formula	symmetry	method	result
ZrCuSiAs-type LaZnAsO(102) surface	P4/nmm	DFT-r2SCAN	surface energy 0.67 J/m2
Na2AgAl4Ge2	I4/mmm	DFT-r2SCAN	density 3.73 g/cm³; energy above competing phases 4 meV/atom; cohesive energy 3.20 eV/atom; states at Fermi level 0.12 per eV per atom